DFT results

DFT-HSE06 gives yavapaiite-type SrGeP2O8 (space group C2/m, no. 12) an a of 7.916 Å, a cell parameter along the b axis of 5.076 Å, a unit-cell edge length c of 7.381 Å, a ρ of 3.929 g cm⁻³, an avg. NN distance rNN of 1.638 Å and an interaxial angle β in the conventional cell of 93.69 °. DFT-HSE06 predicts that TaAu (space group Cmmm, no. 65) has a volume of 17 A^3/atom. DFT-HSE06 predicts that LaYTa2O8 (space group P2, no. 3) (+2.4% biaxial strain in the (001) plane) has a calculated smallest direct gap of 5.780 eV. r2SCANh gives Ba2Er2O5 (space group C2/m) (+0.75% biaxial strain in the (010) plane) a magnetic moment per atom of 0.7 μ_B/atom. DFT-PBEsol gives Cs2KRbS2 (space group P-4m2, no. 115) a minimum optical phonon frequency ω_min at the Γ point (imaginary modes negative) of 41.56 cm-1, an average high-frequency dielectric constant of 3.438, a mean long-wavelength refractive index of 1.854 and an optical anisotropy Δn (ne − no) of 0.000. SevenNet-0 (machine-learned potential) gives Ta5MoCN5 (space group P3m1, no. 156) a G_Hill of 126.4 GPa, an E_Hill of 334.4 GPa, a C11 of 465.7 GPa, a C12 of 208.9 GPa, a C13 of 207.8 GPa and a C33 of 684.9 GPa. DFT-PBEsol gives TiMnRhGe (space group F-43m, no. 216) a G_Hill of 107.4 GPa, an E_Hill of 278.6 GPa, a C11 of 376.5 GPa, a C12 of 154.3 GPa and a C44 of 105.0 GPa. DFT-r2SCAN predicts that ScGa2AlN4 (space group P-42m, no. 111) (-2.4% biaxial strain in the (100) plane) has a calculated Eg of 3.0 eV.